Computed values

Compound & Symmetry & System & Method & Result \\
\hline
NaYPo2 & R-3m, No. 166 & - & PET-MAD-S 1.6 (machine-learned potential) & formation enthalpy -1.29 eV per atom \\
Zn2Sb2O7 & C2/m & - & HSE06 & electron band mass 0.30 m_0 \\
Nb3Al2 & P4/mbm, No. 127 & at 5 GPa & vdW-DF-C09 & density of states within about 0.2 eV of the Fermi energy 0.402 states/eV per atom \\
RbSbSeTe & R3m, No. 160 & - & r²SCAN & calculated smallest direct gap 1.527 eV \\